cubic TiTcNiAl [#216] by PBEsol → calculated band gap 0.00 eV